Computed values

| Crystal | Symmetry | Case | Method | Remark | Result |
|---|---|---|---|---|---|
| orthorhombic ScW5 | #65 | - | PBEsol | without LO-TO splitting | highest zone-center phonon frequency 299 cm-1 |
| tetragonal VCo3Al2 | #123 | - | PBEsol+SOC | - | density of states within about 0.2 eV of the Fermi level 0.738 states/eV per atom; largest spin moment on one atom 0.687 μB; largest orbital moment on one atom, in size 0.021 μB |
| tetragonal CaFe2Al3 | #123 | - | LDA | - | net magnetic moment 0.4 μB/atom |
| monoclinic SrCaZnS3 | #15 | - | MACE-MPA-0+D3(BJ) (machine-learned potential) | - | formation energy -1.7 eV/atom |
| tetragonal Zr2PdNiZn2In2 | #115 | - | BEEF-vdW | - | density of states within about 0.2 eV of the Fermi level 0.410 states/eV per atom |
| Ga4NAs2Sb | I-42m | - | r2SCAN | without LO-TO splitting | highest zone-center phonon frequency 523 cm-1 |
| tetragonal AgCd2GaTe4 | #121 | (001) in-plane biaxial strain of +1% | r2SCAN | without LO-TO splitting | highest zone-center phonon frequency 194 cm-1 |
| cubic TiCu2Al | #225 | - | PBEsol+DMFT | - | largest lasting moment of a d shell in the paramagnet 0.148 μB; largest instantaneous moment of a d shell 1.660 μB; mass enhancement of the quasiparticles 1.148 |
| tetragonal VPt | #123 | - | optB88-vdW | without LO-TO splitting | highest zone-center phonon frequency 222 cm-1 |
| orthorhombic Cu2CdGeS2Se2 | #42 | - | PBEsol | - | shear modulus (Hill average) 26.48 GPa; Young's modulus (Hill average) 70.82 GPa; Poisson's ratio (Hill average) 0.337; longitudinal speed of sound in a polycrystal 4.511 km/s; transverse speed of sound in a polycrystal 2.235 km/s |
| monoclinic Rb2NaInI4 | #10 | (100) in-plane biaxial strain of +0.75% | r²SCAN+D3(BJ)-ATM | - | mean electronic relative permittivity 3.388; long-wavelength refractive index (mean over directions) 1.841 |
| cubic HfAl7 | #225 | using the HfGa7 cell parameters | HSE06 | - | density of states within about 0.2 eV of the Fermi level 0.478 states/eV per atom |